Calculated properties

r²SCAN ΔSCF on r²SCAN+rVV10 geometries gives a surface Co atom (bonded to H and 9 Co, and to Si of the adsorbate; 0.1 Å above the adsorbate-free surface's top heavy atom; one of 4 alike) beside intact adsorbed Si2H6 on bare Co(0001) (coverage 1.19 per nm²) (remark: its lab check passed, but had no case like this; partly dissociated, with a bond stretched by over 18%; at best metastable, as a reacted form is lower; about the mean of a spin-split line) a core-level Co 2p3/2 binding-energy shift (relative to the substrate's own line) of 0.04 eV, an initial-state part of the Co 2p3/2 shift (relative to the substrate's own line) of -0.16 eV and a final-state (screening) part of the Co 2p3/2 shift (relative to the substrate's own line) of 0.20 eV.